First-principles data

DFT-r2SCAN run on Hf₅N₄ (space group R3̄m) finished: crystal elongation from the Wulff construction = 1.04, ECS flatness = 1, largest {hkl} Wulff area fraction = 59 %, average surface energy γ_avg of the Wulff particle = 1.709 J/m^2, 5 nm particle formation energy = -1.519 eV/atom, particle sphericity from the Wulff construction = 0.85